Cd3Zn2SeTe4 (space group Imm2) was studied in WC, where its hole effective mass (harmonic mean over directions) equals 0.153 m0.
The (001) surface plane of iron boride Fe4B3 (space group #15) (film thickness 7.4 Å) was studied in DFT-PBEsol, where its surface energy equals 3.8 J m⁻².
intermetallic YPt2Zn (space group #123) was studied in HISS, where its mean density of states in a window of roughly ±0.4 eV centred on E_F equals 0.180 states/eV per atom.
Within HISS+SOC, a 2D slab of zirconium tin sulfide ZrSn2S6 (space group #162) (2L) is found to have a theoretical E_gap of 2.2 eV.